Calculated properties

Task: estimate the r2SCAN meta-GGA result for BaLa3Ir (C2/m).
Answer: elastic constant (C44) 13.4 GPa, elastic constant (C55) 10.9 GPa, elastic constant (C66) 15.3 GPa, elastic constant (C15) -4.7 GPa, elastic constant (C25) -2.4 GPa and elastic constant (C35) 2.2 GPa

Q: What does r2SCAN meta-GGA give for NiCuGaAl (F-43m)?
A: The elastic constant (C11) is 180 GPa, the elastic constant (C12) is 146 GPa and the elastic constant (C44) is 107 GPa.

Q: What does r2SCAN meta-GGA give for Sr3Cu3Zn (Cmcm)?
A: The elastic constant (C11) is 69.7 GPa, the elastic constant (C12) is 24.3 GPa, the elastic constant (C13) is 33.3 GPa, the elastic constant (C22) is 58.2 GPa, the elastic constant (C23) is 23.2 GPa and the elastic constant (C33) is 53.0 GPa.

Q: What does r2SCAN meta-GGA give for La4N5Ta (No. 79)?
A: The elastic constant (C16) is 2.4 GPa.

Q: What does r2SCAN meta-GGA give for GaIn5La2 (No. 38)?
A: The elastic constant (C44) is 26.6 GPa, the elastic constant (C55) is 44.2 GPa and the elastic constant (C66) is 41.3 GPa.

Task: estimate the r2SCAN+rVV10 result for Cl4Cs2O2Pu (No. 12).
Answer: elastic constant (C44) 5.5 GPa, elastic constant (C55) 8.2 GPa, elastic constant (C66) 9.6 GPa, elastic constant (C15) -3.4 GPa, elastic constant (C25) -3.4 GPa and elastic constant (C35) -1.7 GPa

Task: estimate the r2SCAN meta-GGA result for monoclinic Dy2O3 (No. 12).
Answer: elastic constant (C44) 42.1 GPa, elastic constant (C55) 79.4 GPa, elastic constant (C66) 101 GPa, elastic constant (C15) 19.8 GPa, elastic constant (C25) 19.2 GPa and elastic constant (C35) -5.1 GPa

Q: What does r2SCAN meta-GGA give for As2ClNd5O10 (No. 12)?
A: The elastic constant (C44) is 17.9 GPa, the elastic constant (C55) is 44.3 GPa, the elastic constant (C66) is 51.2 GPa, the elastic constant (C15) is 12.1 GPa, the elastic constant (C25) is 2.0 GPa and the elastic constant (C35) is 13.2 GPa.